Computed values

With HISS, we obtain for an interstitial C defect in the near-interface region of a SiO2/4H-SiC(11-20) stack (in a-SiO2, 0.9 Å from interface 1, bonded to 1 C + 2 Si for q = +2 and 1 C + 2 Si for q = -2) (remark: one site in one model; includes a wider rearrangement of the stack; the defect moves or rebonds away from this site; the same calculation in HSE06 missed its lab check) an effective correlation energy U (charge 0) of 1.30 eV. Calculations on a Si dangling bond (backed by three Si, a model of the Pb1 centre) near the interface of SiO2 layer on Si(001) (Si side of interface 2, d = 0.7 Å) with TASK (remark: one site in one model; the same calculation in HSE06 failed its lab check) yield an effective correlation energy U (charge 0) of 1.20 eV. With HSE06, we obtain for substitutional N at the O site in amorphous InGaZnO4 quenched at 3 K/ps (original O-site coordination: 1 Zn + 3 In at 1.97, 2.10, 2.27 and 2.45 Å, respectively) (remark: a learned potential made the glass; not checked against measurements, and a related check on crystals missed; a single hole may be bound too weakly; one site in one model) an effective correlation energy U of 0.15 eV. Calculations on interstitial H near the interface of amorphous Al2O3 on amorphous InGaZn4O7 (1.5 Å into the amorphous Al2O3 from interface 2, bonded to 1 O at charge +1, bonded to 2 Al at charge -1) with r²SCAN (remark: one site in one model; its depth differs with its charge; the same calculation in HSE06 missed its lab check) yield an effective correlation energy U (charge 0) of -3.59 eV. Calculations on near-interface V_O, SiO2 on Si-strained Si0.75Ge0.25(110) (within a-SiO2, 4.7 Å beyond interface 2, first shell of 2 Si) with r²SCAN (remark: one site in one model; the same calculation in HSE06 missed its lab check) yield an effective correlation energy U (charge +1) of -2.90 eV. With HSE06, we obtain for a peroxy linkage formed by self-trapped holes (charge state +2) in an amorphous oxide of In and Zn in the atomic ratio 5:1 (on atoms within a few Å of an O site at the top of the valence band, originally bonded to Zn at 1.97 Å, Zn at 1.98 Å, In at 2.18 Å, Zn at 2.19 Å, In at 2.61 Å) (remark: a learned potential made the glass; not checked against measurements, and a related check on crystals missed; a single hole may be bound too weakly; one site in one model) an effective correlation energy U of -0.91 eV. With HISS, we obtain for an O vacancy near the interface of amorphous Al2O3 on β-Ga2O3(-201) (2.6 Å into the amorphous Al2O3 from interface 2, at a site bonded to 3 Al) (remark: one site in one model; includes a wider rearrangement of the stack; not converged with the cell's size; a lower structure may be missing; the same calculation in HSE06 missed its lab check) an effective correlation energy U (charge +1) of -1.04 eV. Calculations on an O vacancy near the interface of HfO2 on Si(001) (6.6 Å into the amorphous HfO2 from interface 2, the lower (001) face of Si against HfO2, at a site bonded to 3 Hf) with HISS (remark: one site in one model; a lower structure may be missing; the same calculation in HSE06 missed its lab check) yield an effective correlation energy U (charge +1) of -0.23 eV. With DD-PBE0, we obtain for molecular O2 trapped interstitially in an amorphous In/Ga/Zn oxide, In:Ga:Zn = 1:3:6 (next to a void, where at charge 0 it settles as molecular O2 in the triplet state, both O atoms lacking bonds to metal cations) (remark: a learned potential made the glass; not checked against measurements, and a related check on crystals missed; one site in one model) an effective correlation energy U of -0.39 eV. With HSE06, we obtain for interstitial H near the interface of amorphous Al2O3 on amorphous SiO2 (5.1 Å into the amorphous SiO2 from interface 1, bonded to 1 O at charge +1, bonded to 1 Si at charge -1) (remark: one site in one model; its depth differs with its charge; this method missed its lab check) an effective correlation energy U (charge 0) of -2.61 eV. Calculations on interstitial oxygen in amorphous indium gallium zinc oxide (In:Ga:Zn = 1:2:1) (at a site where it rests at charge 0 as a peroxide ion, with O bonded to Zn at 2.00 Å, Zn at 2.03 Å, Zn at 2.14 Å, and O bonded to Ga at 2.03 Å) with HSE06 (relaxed in HSE06) (remark: a learned potential made the glass; not checked against measurements, and a related check on crystals missed; one site in one model) yield an effective correlation energy U of -1.38 eV. With r²SCAN, we obtain for one N atom replacing one O atom in amorphous Ga-Zn oxide (Ga:Zn atomic ratio 1:5) (in place of an O atom that had two Zn neighbors at 1.88 and 1.90 Å and one Ga neighbor at 1.98 Å) (remark: a learned potential made the glass; not checked against measurements, and a related check on crystals missed; a single hole may be bound too weakly; one site in one model; includes a lasting rearrangement of the glass) an effective correlation energy U of -0.02 eV.